Calculated properties

Crystal & Space group & System & Method & Remark & Surface energy γ [J/m2] \\
\hline
monoclinic HgSb$_{4}$ & P2$_{1}$/c & (001) surface plane, film thickness 14.3 Å & PET-OMAD-S (machine-learned potential) & - & 0.4 \\
FeCoB2 & Pmn21 & (100) surface, 6.0 Å film & PBEsol & - & 3.4 \\
TiW4 & C2/m & (100) surface, 6.4 Å film & MACE-MPA-0 (machine-learned potential) & - & 3.6 \\
tetragonal Y$_{2}$Si$_{3}$N$_{4}$O$_{3}$ & P-42$_{1}$m & (100) surface plane, film thickness 7.6 Å & r²SCAN & doubtful: it includes the strain energy of another functional's geometry & 2.7 \\
tetragonal Ni$_{2}$B & I4/mcm & (101) surface plane, film thickness 8.0 Å & PET-OMat-S (machine-learned potential) & - & 2.3 \\
AlSb & - & (110) surface plane, film thickness 17.4 Å & PBE+D3(BJ) & doubtful: it includes the strain energy of another functional's geometry & 0.8 \\
MnFeTe2 & P-3m1 & (11-20) surface, 6.2 Å film & PBE & - & 0.7 \\
PdCrSb2 & P-3m1 & (10-10) surface, 14.1 Å film & SevenNet-0 (machine-learned potential) & - & 0.6 \\
CuPt-ordered Ga$_{2}$AsSb & - & (11-20) surface plane, film thickness 8.3 Å & PBE & - & 0.5 \\
LaCuSbO & P4/nmm & (100) surface, 6.1 Å film & MACE-MPA-0 (machine-learned potential) & - & 0.9 \\
cubic Pt$_{3}$Hg & Pm-3m & (111) surface plane, film thickness 9.3 Å & PET-MAD-S 1.6 (machine-learned potential) & - & 1.1 \\
tetragonal Sc$_{3}$InN$_{4}$ & P4/mmm & (110) surface plane, film thickness 4.5 Å & PBEsol & - & 1.2 \\